Calculated properties

## 4H-silicon carbide (space group P6₃mc), Cd_{Si}, 4H polytype, charge -1, spin 1/2, on the hexagonal site of Si, about C1 symmetry, nucleus: C with 4 Si at 1.87 to 1.89 Å, 6.41 Å from the atom with the most spin
PBEsol on HSE06 geometries results
¹³C Fermi contact term a: 6.23 MHz
b(¹³C) (where A∥ = a + 2b): 6.66 MHz
site spin magnetisation (Voronoi-cell integration): 0.058 electrons

## C (carbon) (space group Fd3̄m), Au_{C}, charge +2, spin 1/2, about C3v symmetry, nucleus: C with 4 C at 1.53 to 1.57 Å, 2.56 Å from the atom with the most spin, mean of 6 alike
HSE06 results
¹³C Fermi contact term a: 5.19 MHz
b(¹³C) (where A∥ = a + 2b): 1.25 MHz
site spin magnetisation (Voronoi-cell integration): 0.008 electrons
local s-channel spin population (PAW-sphere projection): 0.001 electrons
p-orbital spin population in the atom's PAW sphere: 0.006 electrons